First-principles data

manganese cobalt gallium carbide (Mn2Co4Ga2C), (101)-oriented slab, thickness: approx. 8 Å, indexing: ordered cell, substitution: Fe for outermost Co by PBEsol => total magnetic moment per atom 1.1 μB/atom
praseodymium aluminum hydride (PrAlH6) in #166, (11-20) face, film 6.3 angstroms in thickness by HSE03 => total magnetic moment per atom 0.2 μB/atom
gadolinium platinum silicide (GdPtSi) in #109, (110) face, film 5.8 angstroms in thickness by HSE06 => total magnetic moment per atom 2.5 μB/atom
intermetallic Ni2AuCu in #99 by optB86b-vdW => total magnetic moment per atom 0.2 μB/atom
praseodymium cobalt germanide (PrCoGe) in #129, (100) face, film 6.1 angstroms in thickness by PBEsol (remark: doubtful: the cells may be in different spin or electronic states, so their differences needn't come from the stated change) => total magnetic moment per atom 0.7 μB/atom
VPt2S4Te2 in C2/m by r2SCAN+D3(BJ) => total magnetic moment per atom 0.2 μB/atom
intermetallic RhNi3Ag2 in #1 by r2SCAN (remark: doubtful: the cells may differ in a second way, such as a distortion that only some of them made, so their differences needn't come from the stated change) => total magnetic moment per atom 0.5 μB/atom
intermetallic Fe4PtNi in #47, (110) face, film 6.2 angstroms in thickness by r2SCAN (remark: doubtful) => total magnetic moment per atom 2.2 μB/atom
intermetallic FePt2Au in #123 by r2SCAN => total magnetic moment per atom 1.0 μB/atom
PuSbTe in #129 by PBEsol => total magnetic moment per atom 1.6 μB/atom
intermetallic Co3PtNi2 in #12, (110) face, film 9.7 angstroms in thickness by r2SCAN => total magnetic moment per atom 1.3 μB/atom
MnAuAg in I4mm by PBEsol => total magnetic moment per atom 1.3 μB/atom
intermetallic Ir3Co in #187, (11-20) face, film 4.0 angstroms in thickness by HSE06 => total magnetic moment per atom 0.9 μB/atom
intermetallic EuIrSn2 in #63, (010) face, film 16.5 angstroms in thickness by HSE06 => total magnetic moment per atom 1.8 μB/atom
lanthanum cobalt rhodium oxide (La2CoRhO6) in #148, (11-20) face, film 5.6 angstroms in thickness by HSE06 => total magnetic moment per atom 0.2 μB/atom
intermetallic Mo2Ru3Ni in #187 by r2SCAN => total magnetic moment per atom 0.1 μB/atom
intermetallic Rh5CoAl4 in #123 by PBEsol => total magnetic moment per atom 0.3 μB/atom
MgV5Ru6, (001) film, about 13 Å thick ({110} on the underlying cubic axes), with Fe for the outermost Ru by r2SCAN (remark: doubtful) => total magnetic moment per atom 0.0 μB/atom
intermetallic MnAu5Ni6 in #25 by BEEF-vdW => total magnetic moment per atom 0.5 μB/atom
MnCaOS in #36, (100) face, film 3.7 angstroms in thickness by r2SCAN+rVV10 (remark: not the ground state) => total magnetic moment per atom 1.2 μB/atom
cesium thallium manganese chloride (Cs2TlMnCl6) in #225, (110) face, film 11.2 angstroms in thickness by HSE12s => total magnetic moment per atom 0.4 μB/atom
intermetallic ZrFeNi4 in #216 by LAK => total magnetic moment per atom 0.7 μB/atom
intermetallic Fe4Ni5, (100)-oriented slab, slab thickness ca. 11 Å, Miller indices {110} in the underlying cubic lattice, Mn substitution at the outermost Fe positions by PBEsol => total magnetic moment per atom 1.6 μB/atom
Co6Cu in C2/m, (001) surface, 22.0 Å film by PBEsol => total magnetic moment per atom 1.4 μB/atom